Calculated properties

At the PBE+D3(BJ)-ATM level, Al$_{\mathrm{Mg}}$ (site 3 of 3) in CdMg$_{5}$Te$_{6}$ (C2, No. 5) (1 in every 15 substituted) shows a theoretical energy gap between occupied and unoccupied states of 0.000 eV.